{"formula": "orthorhombic TaNbAsP", "sg": "#44", "xc": "DFT (r2SCAN)", "remark": "doubtful", "Drude ħω_p (rms average over x, y and z) [eV]": 1.559}
{"formula": "rhombohedral Ba2AuCu2", "sg": "#166", "xc": "DFT (r2SCAN)", "Drude ħω_p (rms average over x, y and z) [eV]": 2.923, "intraband plasma energy for polarisation parallel to the basal plane [eV]": 3.323, "Drude plasma energy ħω_p along the c axis [eV]": 1.883, "orientationally averaged ρλ figure of merit [10⁻¹⁶ Ω m²]": 26.16, "product of resistivity and electron mean free path in the ab plane [10⁻¹⁶ Ω m²]": 21.74, "ρλ product along [001] [10⁻¹⁶ Ω m²]": 44.12}
{"formula": "cubic LaYOs4", "sg": "#216", "xc": "DFT (PBEsol)", "Drude ħω_p (rms average over x, y and z) [eV]": 4.189, "orientationally averaged ρλ figure of merit [10⁻¹⁶ Ω m²]": 10.10, "Poisson's ratio ν_H in the Hill approximation": 0.471}
{"formula": "W4Cu", "sg": "I4/m", "xc": "DFT (r2SCAN)", "Drude ħω_p (rms average over x, y and z) [eV]": 4.847, "intraband plasma energy for polarisation parallel to the basal plane [eV]": 4.485, "Drude plasma energy ħω_p along the c axis [eV]": 5.500, "orientationally averaged ρλ figure of merit [10⁻¹⁶ Ω m²]": 9.920, "product of resistivity and electron mean free path in the ab plane [10⁻¹⁶ Ω m²]": 11.30, "ρλ product along [001] [10⁻¹⁶ Ω m²]": 7.968}
{"formula": "cubic ZnY3C", "sg": "#221", "xc": "DFT (r2SCAN)", "Drude ħω_p (rms average over x, y and z) [eV]": 2.321, "orientationally averaged ρλ figure of merit [10⁻¹⁶ Ω m²]": 14.85}
{"formula": "ScIr3Al2", "sg": "P4/mmm", "xc": "DFT (r2SCAN)", "remark": "doubtful", "Drude ħω_p (rms average over x, y and z) [eV]": 3.684}
{"formula": "MgY3N", "sg": "Pm-3m", "xc": "DFT (r2SCAN)", "Drude ħω_p (rms average over x, y and z) [eV]": 1.745, "orientationally averaged ρλ figure of merit [10⁻¹⁶ Ω m²]": 38.31, "Poisson's ratio ν_H in the Hill approximation": 0.222, "longitudinal sound velocity v_l (polycrystalline) [km/s]": 5.737, "polycrystalline shear wave velocity [km/s]": 3.428, "θ_D from the mean sound velocity [K]": 395.8}
{"formula": "GeMo2SiSb2", "sg": "P-4m2", "xc": "DFT (PBEsol)", "Drude ħω_p (rms average over x, y and z) [eV]": 3.067, "intraband plasma energy for polarisation parallel to the basal plane [eV]": 3.295, "Drude plasma energy ħω_p along the c axis [eV]": 2.549, "orientationally averaged ρλ figure of merit [10⁻¹⁶ Ω m²]": 16.12, "product of resistivity and electron mean free path in the ab plane [10⁻¹⁶ Ω m²]": 13.63, "ρλ product along [001] [10⁻¹⁶ Ω m²]": 25.38}
{"formula": "Ge3C", "sg": "P3m1", "xc": "DFT (PBEsol)", "remark": "doubtful", "Drude ħω_p (rms average over x, y and z) [eV]": 3.562, "intraband plasma energy for polarisation parallel to the basal plane [eV]": 4.008, "Drude plasma energy ħω_p along the c axis [eV]": 2.437, "ρλ product along [001] [10⁻¹⁶ Ω m²]": 45.76}
{"formula": "ZnGe2", "sg": "Fm-3m", "xc": "DFT (PBEsol)", "Drude ħω_p (rms average over x, y and z) [eV]": 9.058, "orientationally averaged ρλ figure of merit [10⁻¹⁶ Ω m²]": 8.266}
{"formula": "cubic Ba3AlO", "sg": "#221", "xc": "DFT (PBEsol)", "Drude ħω_p (rms average over x, y and z) [eV]": 3.339, "orientationally averaged ρλ figure of merit [10⁻¹⁶ Ω m²]": 15.64, "Poisson's ratio ν_H in the Hill approximation": 0.289, "longitudinal sound velocity v_l (polycrystalline) [km/s]": 3.556, "polycrystalline shear wave velocity [km/s]": 1.936, "θ_D from the mean sound velocity [K]": 204.3}
{"formula": "HfZrZn2", "sg": "P4/mmm", "xc": "DFT (PBEsol)", "remark": "doubtful", "Drude ħω_p (rms average over x, y and z) [eV]": 2.043, "intraband plasma energy for polarisation parallel to the basal plane [eV]": 2.051, "Drude plasma energy ħω_p along the c axis [eV]": 2.027, "ρλ product along [001] [10⁻¹⁶ Ω m²]": 52.43}
{"formula": "rhombohedral Hf2IrNi3", "sg": "#166", "xc": "DFT (r2SCAN)", "remark": "doubtful", "Drude ħω_p (rms average over x, y and z) [eV]": 3.615, "intraband plasma energy for polarisation parallel to the basal plane [eV]": 3.615, "Drude plasma energy ħω_p along the c axis [eV]": 3.616}
{"formula": "cubic SrPt4In", "sg": "#216", "xc": "DFT (PBEsol)", "Drude ħω_p (rms average over x, y and z) [eV]": 3.686, "orientationally averaged ρλ figure of merit [10⁻¹⁶ Ω m²]": 20.72, "Poisson's ratio ν_H in the Hill approximation": 0.339, "longitudinal sound velocity v_l (polycrystalline) [km/s]": 3.965, "polycrystalline shear wave velocity [km/s]": 1.957, "θ_D from the mean sound velocity [K]": 247.3}
{"formula": "tetragonal YZr2Rh3", "sg": "#123", "xc": "DFT (PBEsol)", "Drude ħω_p (rms average over x, y and z) [eV]": 5.291, "intraband plasma energy for polarisation parallel to the basal plane [eV]": 5.322, "Drude plasma energy ħω_p along the c axis [eV]": 5.230, "orientationally averaged ρλ figure of merit [10⁻¹⁶ Ω m²]": 9.033, "product of resistivity and electron mean free path in the ab plane [10⁻¹⁶ Ω m²]": 8.858, "ρλ product along [001] [10⁻¹⁶ Ω m²]": 9.405}
{"formula": "tetragonal CuNbGe", "sg": "#139", "xc": "DFT (PBEsol)", "remark": "doubtful", "Drude ħω_p (rms average over x, y and z) [eV]": 3.114, "intraband plasma energy for polarisation parallel to the basal plane [eV]": 3.271, "Drude plasma energy ħω_p along the c axis [eV]": 2.774, "ρλ product along [001] [10⁻¹⁶ Ω m²]": 35.37}
{"formula": "cubic BaY3Pd", "sg": "#221", "xc": "DFT (r2SCAN)", "Drude ħω_p (rms average over x, y and z) [eV]": 2.684, "orientationally averaged ρλ figure of merit [10⁻¹⁶ Ω m²]": 17.48}
{"formula": "tetragonal TiZrGe", "sg": "#129", "case": "in the TiVGe lattice", "xc": "DFT (r2SCAN)", "Drude ħω_p (rms average over x, y and z) [eV]": 4.193, "intraband plasma energy for polarisation parallel to the basal plane [eV]": 4.175, "Drude plasma energy ħω_p along the c axis [eV]": 4.230, "orientationally averaged ρλ figure of merit [10⁻¹⁶ Ω m²]": 13.96, "product of resistivity and electron mean free path in the ab plane [10⁻¹⁶ Ω m²]": 14.42, "ρλ product along [001] [10⁻¹⁶ Ω m²]": 13.13}
{"formula": "orthorhombic Y2Pt2Ag", "sg": "#71", "case": "in the Y2Pt2Cu lattice", "xc": "DFT (PBEsol)", "Drude ħω_p (rms average over x, y and z) [eV]": 3.596, "orientationally averaged ρλ figure of merit [10⁻¹⁶ Ω m²]": 18.50}
{"formula": "Mo2SiGe3", "sg": "Cm", "xc": "DFT (r2SCAN)", "Drude ħω_p (rms average over x, y and z) [eV]": 2.121, "orientationally averaged ρλ figure of merit [10⁻¹⁶ Ω m²]": 63.48}
{"formula": "tetragonal RhPd2In3", "sg": "#123", "xc": "DFT (PBEsol)", "Drude ħω_p (rms average over x, y and z) [eV]": 6.009, "intraband plasma energy for polarisation parallel to the basal plane [eV]": 6.068, "Drude plasma energy ħω_p along the c axis [eV]": 5.891, "orientationally averaged ρλ figure of merit [10⁻¹⁶ Ω m²]": 10.78, "product of resistivity and electron mean free path in the ab plane [10⁻¹⁶ Ω m²]": 10.10, "ρλ product along [001] [10⁻¹⁶ Ω m²]": 12.47}
{"formula": "tetragonal MgLaNiSi2", "sg": "#119", "case": "in the MgLaPdSi2 lattice", "xc": "DFT (PBEsol)", "remark": "doubtful", "Drude ħω_p (rms average over x, y and z) [eV]": 3.482, "intraband plasma energy for polarisation parallel to the basal plane [eV]": 3.685}
{"formula": "VWCN", "sg": "P3m1", "case": "+0.8% uniaxial strain along [11-20]", "xc": "DFT (r2SCAN)", "remark": "doubtful: the differences between the cells may be largely numerical noise or rounding", "Drude ħω_p (rms average over x, y and z) [eV]": 1.926, "orientationally averaged ρλ figure of merit [10⁻¹⁶ Ω m²]": 41.85}
{"formula": "CuIn2", "sg": "P4/nmm", "xc": "DFT (PBEsol)", "Drude ħω_p (rms average over x, y and z) [eV]": 8.134, "intraband plasma energy for polarisation parallel to the basal plane [eV]": 8.427, "Drude plasma energy ħω_p along the c axis [eV]": 7.514, "orientationally averaged ρλ figure of merit [10⁻¹⁶ Ω m²]": 9.494, "product of resistivity and electron mean free path in the ab plane [10⁻¹⁶ Ω m²]": 8.882, "ρλ product along [001] [10⁻¹⁶ Ω m²]": 11.01}